DFT results

When LiTlS (P3m1, trigonal) is calculated with MACE-MPA-0 (machine-learned potential), the bulk modulus B0 is 16 GPa.

When chalcopyrite copper gallium telluride (-0.75% uniaxial strain along [001]) is calculated with HSE06 hybrid DFT, the calculated band gap is 1.33 eV. In the lab, unstrained CuGaTe2 (chalcopyrite, I-42d) shows a band gap of 1.24 eV.

When RuPtCoNi5 (P4/mmm) is calculated with GGA-PBEsol (remark: without LO-TO splitting), the highest-frequency Γ mode without LO–TO splitting is 270 1/cm.

We ran HSE06 hybrid DFT on Ta2W2Al (I4/mmm, tetragonal) (on the lattice of Ta2W2Cu) (remark: without LO-TO splitting) and found that its highest-frequency Γ mode without LO–TO splitting is 329 1/cm.